First-principles data

Crystal	Case	Theory	Remark	Core-level Pt 4f binding-energy shift (relative to the mean line inside the electrode) [eV]
monoclinic HfO2(010) between Pt(111) electrodes	Pt atom (bonded to 12 Pt at 2.74 to 2.85 Å; 4.6 Å into the electrode from the electrode's outer plane) in a stack	r2SCAN ΔSCF	atoms' shifts narrowly missed their lab check; one small model of the interface	-0.01